* monoclinic MoP2 (molybdenum diphosphide) (C2/m, no. 12): revPBE average DOS within approximately ±0.4 eV of the Fermi level 0.274 states/eV per atom
* orthorhombic ordered In0.5Ga0.5P (110) (Pmn21, no. 31), slab thickness = 10.7 Å: r2SCAN meta-GGA E_vac − E_CBM 3.22 eV